Task: estimate the DD-PBE0 on HSE06 geometries result for a Co substitutional on La in hexagonal lanthanum oxide in P$\bar{3}$m1 (charge +1, spin 5/2, about C3v symmetry, nucleus: La with 7 O at 2.32 to 2.72 Å, 3.35 Å from the atom with the most spin, mean of 3 alike) (remark: hardly checked against measurements for such a metal; the isotropic part lacks core polarization).
Answer: isotropic hyperfine constant a$_{iso}$ of ¹³⁹La 8.20 MHz and anisotropic ¹³⁹La hyperfine coupling constant b (A∥ = a + 2b) 1.99 MHz